Calculated properties

When an O atom (bonded to 3 In and 1 Zn; 3.68 Å from the defect) at an O vacancy (charge +2; the missing O was bonded to 3 In and 1 Ga; nearest metals Ga at 2.1 Å, In at 2.4 Å, In at 2.4 Å, In at 2.6 Å and In at 3.1 Å) in InGaZnO$_4$ in a low-density amorphous state at 5.53 g/cm³ is calculated with r²SCAN (remark: not checked against measurements; a learned potential made the glass; without the cell's charged background, about 0.2 eV higher per unit of positive charge; with the core hole its sign may differ), the O 1s XPS binding energy shift (initial-state approximation) referenced to the mean of all O sites in the defect-free film is 0.45 eV and the initial-state oxygen 1s core-electron binding energy minus that of the same atom without the defect is 0.14 eV.